First-principles data

SCAN predicts that ordered Sn0.2Ge0.7Si0.1 (space group Imm2) (remark: doubtful: it includes the strain energy of another functional's geometry) has a ΔEf of 0.06 eV atom⁻¹.

r²SCAN gives RhPt5 (space group Cmmm) a ΔEf of -0.01 eV atom⁻¹.

GGA-PBEsol gives ordered Fe3Ga1.5Al0.5V (space group Immm) a ΔEf of -0.32 eV atom⁻¹.

DFT-LDA predicts that ordered Cd0.75Mg0.25S0.25Se0.75 (space group Pm) has a ΔEf of -0.76 eV atom⁻¹.

optB88-vdW gives ordered Hg0.25Mg0.75O (space group P-4m2) a ΔEf of -2.34 eV atom⁻¹.

vdW-DF3-opt1 gives ordered SnS1.75Te0.25 (space group Pm) a ΔEf of -0.45 eV atom⁻¹.

DFT-LDA predicts that stannite Ag2ZnGeS4 has a ΔEf of -0.46 eV atom⁻¹. When Ag2ZnGeS4 (phase not stated) is measured, the formation enthalpy is -448.9 kJ/mol (298.15 K, from equilibrium with GeS, Ge and ZnS, extrapolated from about 500 K, EMF of galvanic cells).

GGA-PBEsol gives NaLiTe (space group P4/nmm) a ΔEf of -0.98 eV atom⁻¹.

PET-OMAD-S (machine-learned potential) gives SrMg3S4 (space group P4/mmm) a ΔEf of -1.56 eV atom⁻¹.

HSE gives NbTiRuC (space group P-6m2) a ΔEf of -0.60 eV atom⁻¹.

PET-OMAD-S (machine-learned potential) gives HgPb2Br4 (space group C2/m) a ΔEf of -0.81 eV atom⁻¹.

r2SCAN+SOC gives OsPdAs (space group F-43m) a ΔEf of 0.14 eV atom⁻¹.

GGA-PBEsol predicts that Cs4Cu3Ag (space group Pmm2) has a ΔEf of 0.32 eV atom⁻¹.

r²SCAN predicts that Mg4AuIn (space group I422) has a ΔEf of -0.23 eV atom⁻¹.

vdW-DF-cx predicts that ordered CsAlSe0.5S1.5 (space group Pm) (remark: doubtful: it includes the strain energy of another functional's geometry) has a ΔEf of -1.37 eV atom⁻¹.

DFT-LDA gives Y2PtGa3 (space group Cm) (remark: doubtful: it includes the strain energy of another functional's geometry) a ΔEf of -0.94 eV atom⁻¹.

BEEF-vdW gives TiPtS2Se2 (space group P-3m1) (remark: doubtful: it relaxed to a cell whose proportions differ from the given one's by over 8%) a ΔEf of -0.73 eV atom⁻¹.

optB86b-vdW gives TiAgZnIn (space group P4mm) a ΔEf of -0.11 eV atom⁻¹.

PET-OMat-S (machine-learned potential) predicts that Y3LuZr2P6 (space group Amm2) has a ΔEf of -1.53 eV atom⁻¹.

SevenNet-l3i5+D3(BJ) (machine-learned potential) predicts that aluminum monosulfide (AlS) (space group Fmm2) has a ΔEf of -0.94 eV atom⁻¹.

r²SCAN predicts that KTlSeS (space group Ima2) has a ΔEf of -0.80 eV atom⁻¹.

r2SCAN+D3(BJ)-ATM+SOC predicts that YAgTe2 (space group P2_12_12_1) has a ΔEf of -1.08 eV atom⁻¹.

MACE-MPA-0+D3(BJ) (machine-learned potential) predicts that Cd3Zn2Se3Te2 (space group Cm) has a ΔEf of -0.50 eV atom⁻¹.

r2SCAN+SOC gives YScAg4 (space group C2/m) a ΔEf of -0.31 eV atom⁻¹.

PET-OMat-S (machine-learned potential) predicts that TaWNiCu (space group Pmmm) has a ΔEf of 0.10 eV atom⁻¹.

PET-OMAD-S (machine-learned potential) predicts that LiHTe (space group Ama2) (remark: doubtful: it relaxed to a cell whose proportions differ from the given one's by over 8%) has a ΔEf of -0.39 eV atom⁻¹.

OFR2 gives SiWCN (space group P3m1) a ΔEf of -0.12 eV atom⁻¹.

RPA@r2SCAN gives WRh (space group Pmma) (remark: doubtful: it includes the strain energy of another functional's geometry) a ΔEf of -0.16 eV atom⁻¹.

r²SCAN predicts that BaCaSn (space group Pnma) has a ΔEf of -0.83 eV atom⁻¹.

PBEsol+D3(BJ) predicts that ordered Cs0.5Rb0.5AuTeSe2 (space group C2) has a ΔEf of -0.39 eV atom⁻¹.

DFT-LDA predicts that Li2AlF5 (space group P4/mmm) has a ΔEf of -3.31 eV atom⁻¹.

r2SCAN+SOC predicts that KCdBiCl6 (space group P312) has a ΔEf of -1.45 eV atom⁻¹.